Crystal & System & Method & Remark & Result \\
\hline
amorphous SiO$_{2}$ surface with a coverage of 4.1 OH/nm² & etch step (*O)3SiF + COF2(g) → (*O)2SiF2 + *OCOF (COF2 breaking the Si-O back bond), reacting Si: initial d(Si-F) = 1.58 Å, d(Si-O) = 1.60, 1.61, 1.63 Å, 1.63 Å bond broken, 1.45 nm² supercell & HSE06-D3(BJ)//r²SCAN+rVV10 with a ωB97M-V cluster correction & r2SCAN+rVV10 missed its lab check on barriers; one patch of a glass that a learned potential made; one site of one small amorphous model; the reference surface relaxed to a lower form; the surface is metastable, as it has a lower form & activation barrier (from the adsorbed state) 2.04 eV; transition-state energy (relative to the separated reactants) 1.62 eV; reverse barrier 3.29 eV; overall barrier (largest rise from any state to a later one) 2.04 eV \\
β-Si$_{3}$N$_{4}$(0001) with F and NH coverages of 6.0 and 6.0 nm⁻², respectively & ligand transfer F* + Si(CH3)4 → CH3* + SiF(CH3)3, which hands CH3 to a top Si atom (originally bonded to 3 N and 1 F), A = 1.50 nm² per surface cell & ωB97M-V//r²SCAN+rVV10 with a CCSD(T) cluster correction & r2SCAN+rVV10 missed its lab check on barriers; a lower path may exist & activation barrier (from the adsorbed state) 3.62 eV; transition-state energy (relative to the separated reactants) 3.21 eV; reverse barrier (from the adsorbed products) 3.75 eV; overall barrier (largest rise from any state to a later one, desorption included) 3.62 eV \\
Si(111), with one H on each top Si atom & etch step (*Si)3SiH + CF3(g) → (*Si)3Si• + CHF3(g) (CF3• taking H), 1.15 nm² cell & r²SCAN+rVV10 & this method missed its lab check on barriers; no saddle was found; semilocal DFT tends to lower or remove radicals' barriers; the barrier from the intact adsorbed state is unknown & activation barrier (from the start of the path) 0.00 eV; overall barrier (largest rise from any state to a later one, desorption included) 0.16 eV \\
TiN(111) + 1 ML O (next-layer N sites) + 1/3 ML H (on O) & reaction O-H* + Mo(cht)(CO)3 → O-Mo(CO)3(cht·H)* (Mo(cht)(CO)3 = tricarbonyl(cycloheptatriene)molybdenum), slab cell with a surface area of 0.93 nm² & RPBE//r²SCAN+rVV10 & r2SCAN+rVV10 missed its lab check on barriers; a higher saddle may lie on the way; a lower path may exist; crowded by its periodic images & activation barrier (from the adsorbed state) 1.84 eV; transition-state energy (relative to the separated reactants) 2.06 eV \\
OH-terminated amorphous HfO$_{2}$ (6.7 OH nm⁻²) & reaction BuNH2 → C4H10N* + H* (by N-H scission; BuNH2 = butylamine), slab cell with a surface area of 1.19 nm² & optB88-vdW//r²SCAN+rVV10 & r2SCAN+rVV10 missed its lab check on barriers; a lower path may exist; one patch of a glass that a learned potential made & activation barrier (from the adsorbed state) 1.27 eV; transition-state energy (relative to the separated reactants) -0.25 eV \\
Si$_{0.5}$Ge$_{0.5}$(100) with Si–OH and Ge–H on every dimer, alternating between the two sides of the row & etch step (*Ge)(*GeH)(*Si)Si(OH) + HF(g) + H2O(g) → (*Ge)(*GeH)(*Si)SiF + H2O(g) + H2O(g) (HF replacing OH, with H2O as the proton's relay), scission of the 1.66 Å bond at the Si center initially coordinated by one O (1.66 Å), one Si (2.36 Å) and two Ge (2.40, 2.47 Å), 1.22 nm² cell & HSE06-D3(BJ)//r²SCAN+rVV10 & r2SCAN+rVV10 missed its lab check on barriers; one random arrangement of the alloy; the saddle covers only part of the step & activation barrier (from the adsorbed state) 0.61 eV; transition-state energy (relative to the separated reactants) -0.61 eV; reverse barrier (from the adsorbed products) 0.46 eV; overall barrier (largest rise from any state to a later one, desorption included) 0.87 eV \\
4H-SiC(0001), with one OH on each top Si atom & etch step (*C)3Si(OH) + HBr(g) → (*C)2SiBr(OH) + *CH (HBr breaking the Si-C back bond), 0.98 nm² cell & r²SCAN+rVV10 & this method missed its lab check on barriers; on the hexagonally stacked one of this polytype's two terraces & activation barrier (from the adsorbed state) 3.71 eV; transition-state energy (relative to the separated reactants) 3.39 eV; reverse barrier (from an intermediate) 0.74 eV; overall barrier (largest rise from any state to a later one) 3.71 eV \\
OH-terminated amorphous Al$_{2}$O$_{3}$ (7.2 OH nm⁻²) & reaction OH* + phenol → OPh* + H2O, slab cell with a surface area of 1.11 nm² & optB88-vdW//r²SCAN+rVV10 & r2SCAN+rVV10 missed its lab check on barriers; includes a surface proton's move; one patch of a glass that a learned potential made; the slab has a lower form & activation barrier (from the adsorbed state) 0.86 eV \\